Simulation summary

Compound  Symmetry  System  Method  Remark  Result
polar orthorhombic (Pca21) Hf0.5Zr0.5O2 with Sc on 9.38% of the cation sites and P on 9.38% of the cation sites  -  stress-free, one quasi-random Hf13Zr13Sc3P3O64 cell  r2SCAN+rVV10  not checked against measurements  Hill bulk modulus 184 GPa; Hill shear modulus 76 GPa
hexagonal La2O3  P-3m1  Co on La's site, charge 0, spin 2, about Cs symmetry, nucleus: La with 7 O at 2.37 to 2.83 Å, 3.95 Å from the atom with the most spin, mean of 2 alike  HSE06 hybrid DFT  -  net spin on the atom (in its Voronoi cell) 0.004 electrons; net p spin on the atom (in its PAW sphere) 0.001 electrons; net d spin on the atom (in its PAW sphere) 0.002 electrons; net f spin on the atom (in its PAW sphere) 0.001 electrons
m-HfO2  -  complex formed by a C atom occupying an O lattice site and a Ca atom occupying a Hf lattice site, charge 0, spin 1, on the O site with 3 Hf at a mean 2.08 Å, about C1 symmetry, nucleus: O with 3 Hf at 2.02 to 2.10 Å, 2.67 Å from the atom with the most spin  DD-PBE0 on HSE06 geometries  -  isotropic ¹⁷O hyperfine coupling a -11.0 MHz; axial ¹⁷O hyperfine coupling b (A∥ = a + 2b) -4.01 MHz; net spin on the atom (in its Voronoi cell) 0.052 electrons
monoclinic ZrO2  P21/c  Cl on O's site next to N on O's site, charge +1, spin 1/2, on the O site with 3 Zr at a mean 2.09 Å and the O site with 3 Zr at a mean 2.09 Å, about C1 symmetry, nucleus: O with 3 Zr at 2.04 to 2.22 Å, 2.77 Å from the atom with the most spin  HSE06 hybrid DFT  this charge is never the stable one  isotropic ¹⁷O hyperfine coupling a -10.2 MHz; axial ¹⁷O hyperfine coupling b (A∥ = a + 2b) -5.24 MHz; quadrupole coupling eQVzz/h of ¹⁷O -0.82 MHz; field-gradient asymmetry η 0.86; net spin on the atom (in its Voronoi cell) 0.031 electrons; net s spin on the atom (in its PAW sphere) 0.001 electrons
H3O⁺-assisted Ge–Si bond oxidation by H2O2 in aqueous solution for the GeH2(SiH3)-SiH3 cluster model of SiGe  -  1 mol dm⁻³ preassociated etchant, 3 further water molecules treated explicitly, oxidation in one elementary step  PBE0-D3(BJ)/SMD//B3LYP-D4  this method missed its lab check; ωB97M-V's barriers for Ge and SiGe are far above those from measured etch rates  Gibbs energy barrier at 25 °C (largest rise from the reactants or any minimum reached first) 121.0 kJ/mol; log10 of the Eyring rate per bond in s⁻¹ (25 °C, 1 mol/L of preassociated etchant) -8.4
hcp-Ru STGB (11-22)[1-100] with Ag solute  -  solute swapped for a Ru atom 2.3 Å from the plane of the boundary, one per 0.95 nm² of boundary area  r2SCAN meta-GGA  this method missed its lab check  segregation energy from a substitutional site in bulk Ru (negative if bound) -0.16 eV
α-cristobalite SiO2(101) with a single-silanol density of 4.9 nm⁻²  -  reaction O-Ti(OtBu)3* + H2O → O-Ti(OH)(OtBu)2* + tBuOH (co-reactant's ligand exchange; following O-H* + Ti(OtBu)4 → O-Ti(OtBu)3* + tBuOH; the grafted Ti is bonded to one O of the surface), slab area 1.63 nm² per cell  transition-state theory on RPBE//r2SCAN+rVV10  r2SCAN+rVV10 missed its lab check on barriers; a higher saddle may lie on the way  log10 of the rate of crossing the barrier in s⁻¹ (from the gas at 1 Torr, per free site, 100 °C) -7.2; log10 of the rate of crossing the barrier in s⁻¹ (from the gas at 1 Torr, per free site, 200 °C) -5.4; log10 of the rate of crossing the barrier in s⁻¹ (from the gas at 1 Torr, per free site, 300 °C) -4.3; log10 of the rate of crossing the barrier in s⁻¹ (from the gas at 1 Torr, per free site, 400 °C) -3.4; log10 of the rate constant of crossing the barrier in s⁻¹ (from the adsorbed state, 100 °C) 0.0; log10 of the rate constant of crossing the barrier in s⁻¹ (from the adsorbed state, 200 °C) 2.5
a-InGaZnO (In:Ga:Zn = 3:1:1)  -  In atom (bonded to 6 O; 3.47 Å from the defect) at interstitial H (charge -1; as H on metal; nearest metals Zn at 1.6 Å, In at 1.9 Å, In at 3.0 Å, In at 3.4 Å and In at 3.5 Å)  LAK on r2SCAN geometries  such values missed their lab check, which had only other elements; a learned potential made the glass; usually not the lowest form at this charge  quadrupole coupling C_Q of ¹¹⁵In -138 MHz
the reaction Sc(Me-amd)Cp2* → ScCp2* + Me-amd* on Al/Sc-terminated Al3Sc(111) precovered with 2.0 (Cp) per nm²  -  2.03 nm² cell, Me-amd: N,N'-dimethylacetamidinate  r2SCAN+rVV10//rev-vdW-DF2  the same calculation in rev-vdW-DF2 missed its lab check on clean surfaces' barriers; the barrier may be too high, as the path starts above the reactants' lowest state; the layer rearranges into a higher form than its reference, and a lower one may exist; DFT didn't follow the whole path; the clean surface's value is doubtful; it binds differently on the clean surface  energy of the transition state less that on the clean surface, both relative to the gas 2.75 eV
Al at an Ti site in a-TiSi  -  unweighted average over sites  RPBE on r2SCAN geometries  not checked against measurements; a learned potential made the glass; sites were chosen for an easy hop of the host's atom  binding energy to a neighbouring Ti vacancy (positive if they attract) -0.26 eV
the reaction AlH(CH3)2* → Al(CH3)2* + H* on Al/Rh-terminated RhAl(110) precovered with 3.0 CH2CHCH2 per nm²  -  1.01 nm² cell  RPBE//rev-vdW-DF2  the clean surface's value is doubtful  energy of the transition state less that on the clean surface, both relative to the gas 0.54 eV
TaN  P-6m2  Cr migration by the interstitial mechanism  r2SCAN meta-GGA  -  Bader charge of Cr (at the transition state) 0.52 e; magnetic moment of Cr (at the transition state) 0.6 μB; relaxation volume (at the transition state) 19.5 Å³; shortest Cr-N distance (at the transition state) 1.69 Å; shortest Cr-Ta distance (at the transition state) 2.11 Å
diamond cubic Si  Fd-3m  Au on Si's site next to N on Si's site, net spin 2 μB at charge 0 and 1 μB at charge -1  DD-r2SCAN + one-dimensional multiphonon theory with HSE06 coupling  the spin is unsure; from an extrapolated curve; other routes probably dominate; such values missed their lab check badly, and real capture can be far faster  direct multiphonon capture cross-section at 300 K (hole capture at charge -1) 3.8e-21 cm²
elementary step MoO2Br2* → MoO2Br* + Br* on Mo3Si(110) (Si termination) with N(CH3)2 pre-adsorbed at 3.7 per nm²  -  cell cross-section 1.35 nm^2  harmonic transition-state theory on optB88-vdW//rev-vdW-DF2  the same calculation in rev-vdW-DF2 missed its lab check on clean surfaces' barriers; the layer rearranges into a higher form than its reference, and a lower one may exist; the barrier may be too high, as the path starts above the reactants' lowest state; the search may have missed a lower arrangement of the layer; may be too fast, as any rise to the separated fragments isn't counted  log10 of the forward rate constant in s⁻¹ (200 °C) 5.0; log10 of the forward rate constant in s⁻¹ (300 °C) 6.3; log10 of the forward rate constant in s⁻¹ (400 °C) 7.2
amorphous ZnSnO3  -  reaction Sn-O + H2 → Sn-H + H-O of one molecule with one Sn-O bond, at one 2.18 Å bond picked as typical, with the attacked Sn bonded to 6 O, and the leaving O to 1 Zn and 2 Sn at angles of 96° and 118° to the bond  rev-vdW-DF2 on r2SCAN+rVV10 geometries  the same calculation in r2SCAN+rVV10 missed its lab check on reaction energies; a learned potential made the glass; the search is unsure in glasses with a metal; reducing the cations instead may be far more favourable; the molecule falls apart with no barrier  reaction energy (from the free gas and the empty glass, negative if favourable) 1.23 eV
HfZrO4  Cmmm  Pt on Zr's site  r2SCAN with HSE06 band edges  spin-orbit coupling matters here, and is left out; less sure for a partly filled d or f shell; the host's gap may be too narrow  transition level above valence band (+2/+1) 0.59 eV; transition level below conduction band (+2/+1) 4.71 eV; transition level above valence band (+1/0) 1.06 eV; transition level below conduction band (+1/0) 4.24 eV; transition level above valence band (-2/-4) 3.79 eV; transition level below conduction band (-2/-4) 1.50 eV
MoP  P-6m2  vacancy-assisted Mg migration, substitutional on the Mo site, paired with a Mo vacancy, chemical potentials limited by the elemental phases or spontaneous vacancy formation, competing compounds neglected  r2SCAN meta-GGA  this method missed its lab check; a structure wasn't relaxed in its final electronic state; a saddle isn't fully relaxed; diffusion in real samples may be far faster  activation energy of diffusion with equilibrium vacancies (Mo-rich) 6.03 eV; activation energy of diffusion with equilibrium vacancies (P-rich) 4.62 eV
transition state of the gas-phase protolysis Pt(CH3)3Cp + HBr → Pt(CH3)3Br + CpH  -  along the singlet reaction coordinate  ωB97X-D3(BJ)  -  Pt-C distance (breaking bond) 2.33 Å; Pt-C Mayer bond order (breaking bond) 0.96; H-Br distance (breaking bond) 1.45 Å; H-Br Mayer bond order (breaking bond) 0.85; Pt-Br distance (forming bond) 3.16 Å; Pt-Br Mayer bond order (forming bond) 0.19
MgSe4Zn3  P-43m  C atom occupying a Mg lattice site, ordered alloy  r2SCAN with HSE06 band edges  -  highest stable charge 2 e
YAG (Al5O12Y3)  -  Se atom occupying an O lattice site  DD-RSH-CAM  -  distance from the Se atom to its nearest neighbour, Al (charge 0) 2.20 Å; displacement of the Se atom from the lattice site (charge 0) 0.31 Å
N2OSi2  Cmc21  N-on-O antisite, charge +1, Cs symmetry, atom: the defect's N, with 2 Si as neighbours  PBEsol at r2SCAN's lattice  -  single-atom (Einstein) wavenumber (stiffest axis, with all other atoms held) 981 cm-1
scission of surface-bound CC(O)CCO into surface-bound CC(C)O and CO on Ir(100)  -  -  r2SCAN+rVV10//rev-vdW-DF2  not checked against measurements  reaction energy (each species adsorbed separately) -0.84 eV
amorphous indium zinc oxide with an atomic In:Zn ratio of 2:1  -  O atom (neighbours In at 2.14 Å (which has 5 O), In at 2.17 Å (6 O), In at 2.19 Å (5 O), In at 2.25 Å (5 O); 2.91 Å from the defect) at an O vacancy (charge +2; the missing O was bonded to 2 In and 2 Zn; nearest metals Zn at 2.0 Å, In at 2.2 Å, Zn at 2.3 Å, In at 2.4 Å and In at 3.6 Å)  HSE06 ΔSCF on r2SCAN geometries  not checked against measurements; a learned potential made the glass; includes a lasting rearrangement of the glass; without the cell's charged background, about 0.2 eV higher per unit of positive charge  core-level O 1s binding-energy shift (relative to its element's mean in the defect-free film) 0.73 eV
c-BN  -  complex formed by a C atom occupying a B lattice site and interstitial H, charge +1, spin 1/2, about C3v symmetry, nucleus: B with 4 N at 1.53 to 1.57 Å, 3.0 Å from the atom with the most spin, mean of 3 alike  PBEsol on HSE06 geometries  -  isotropic ¹¹B hyperfine coupling a -4.62 MHz; axial ¹¹B hyperfine coupling b (A∥ = a + 2b) 1.16 MHz; quadrupole coupling eQVzz/h of ¹¹B -0.34 MHz; net spin on the atom (in its Voronoi cell) 0.001 electrons